1. SmRbSe4 in P4/nbm: DFT (r2SCAN) (remark: 4f levels left out) minimum direct band gap in r2SCAN (starting point of the model) 1.68 eV
2. monoclinic TaInO4: DFT (r2SCAN) minimum direct band gap in r2SCAN (starting point of the model) 4.45 eV
3. SrGa2P2 in R-3m: DFT (r2SCAN) minimum direct band gap in r2SCAN (starting point of the model) 0.66 eV